First-principles data

Within DFT (r2SCAN), Sc₃GaAlN₅ in No. 160 (+3% uniaxial strain along [0001], other dimensions held) (remark: without LO-TO splitting) is found to have a top zone-centre optical mode of 742 cm-1.
1T-HfSe2 in P-3m1 (+1.5% shear strain between [1-100] and [0001]) was studied in HSE06+D3 (remark: without LO-TO splitting), where its top zone-centre optical mode equals 228 cm-1.
In₃SbSe₂ in No. 139 was studied in DFT-PBEsol (remark: without LO-TO splitting), where its top zone-centre optical mode equals 153 cm-1.
CrB-type nickel monoboride (+4.5% shear strain between [010] and [100]) was studied in HSE03 (remark: without LO-TO splitting), where its top zone-centre optical mode equals 796 cm-1.
MoNbNi in No. 46 was studied in SevenNet-0 (machine-learned potential) (remark: without LO-TO splitting), where its top zone-centre optical mode equals 260 cm-1.
LaLuS₂ in No. 123 was studied in hybrid DFT (HSE06) (remark: without LO-TO splitting), where its top zone-centre optical mode equals 320 cm-1.
Within DFT-PBEsol, MgCaZn₃O₅ in No. 44 (remark: without LO-TO splitting) is found to have a top zone-centre optical mode of 577 cm-1.
LiLuS₂ in No. 164 was studied in SevenNet-0 (machine-learned potential) (remark: without LO-TO splitting), where its top zone-centre optical mode equals 312 cm-1.
Ta2MoLi in P4/mmm was studied in DFT-PBEsol (remark: without LO-TO splitting), where its top zone-centre optical mode equals 488 cm-1.
V4NiPd in Cmmm (+3% biaxial strain in the (001) plane) was studied in DFT (r2SCAN) (remark: without LO-TO splitting), where its top zone-centre optical mode equals 289 cm-1.
Within DFT (r2SCAN), PbHg2ZnSe4 in Pm (remark: without LO-TO splitting) is found to have a top zone-centre optical mode of 206 cm-1.
LuScNb₂O₈ in No. 119 was studied in MACE-MPA-0 (machine-learned potential) (remark: without LO-TO splitting), where its top zone-centre optical mode equals 895 cm-1.
Within DFT (r2SCAN), Mg7S2Se3Te2 in R3m (remark: without LO-TO splitting) is found to have a top zone-centre optical mode of 390 cm-1.
Within DFT (r2SCAN), PbZnTe₂ in No. 115 (on the lattice of HgZnTe2) (remark: without LO-TO splitting) is found to have a top zone-centre optical mode of 221 cm-1.
Within DFT-PBEsol, Nb₄AsP₃ in No. 5 (-1.5% biaxial strain in the (001) plane) (remark: without LO-TO splitting) is found to have a top zone-centre optical mode of 425 cm-1.
CaIn₂Se₄ in No. 97 was studied in DFT (r2SCAN) (remark: without LO-TO splitting), where its top zone-centre optical mode equals 248 cm-1.
Ca₂Rh₃As in No. 166 (-1% biaxial strain in the (0001) plane) was studied in PET-OMAD-S (machine-learned potential) (remark: without LO-TO splitting), where its top zone-centre optical mode equals 284 cm-1.
Co₃Rh in No. 221 was studied in DFT (r2SCAN) (remark: without LO-TO splitting), where its top zone-centre optical mode equals 249 cm-1.
LuCuO₂ in No. 166 was studied in DFT (LDA) (remark: without LO-TO splitting), where its top zone-centre optical mode equals 710 cm-1.
Nb₅Mo₃ in No. 123 (at 1.5 GPa) was studied in hybrid DFT (HSE06) (remark: without LO-TO splitting), where its top zone-centre optical mode equals 260 cm-1.
Sr₂IrO₃ in No. 71 was studied in DFT (r2SCAN) (remark: without LO-TO splitting), where its top zone-centre optical mode equals 791 cm-1.
Within DFT-PBEsol, CaPN in No. 11 (on the lattice of CaAsN) (remark: without LO-TO splitting) is found to have a top zone-centre optical mode of 885 cm-1.
Within MACE-MPA-0 (machine-learned potential), BaCdIn₃ in No. 119 (remark: without LO-TO splitting) is found to have a top zone-centre optical mode of 144 cm-1.
Ag2CdSiSe4 in I-42m (-0.5% uniaxial strain along [001]) was studied in SevenNet-l3i5+D3(BJ) (machine-learned potential) (remark: without LO-TO splitting), where its top zone-centre optical mode equals 408 cm-1.